Calculated properties

r²SCAN+rVV10 gives NbUO₄Cl₂ (space group #2) an E_form of -2.81 eV atom⁻¹.